First-principles data

Compound & Space group & Theory & Formation energy [eV per atom] \\
\hline
monoclinic Ga$_3$Hg$_3$Sb$_2$AsTe$_3$ & Cm & r2SCAN & -0.21 \\
Ta3As5 & Cmcm & HSE06 & -0.19 \\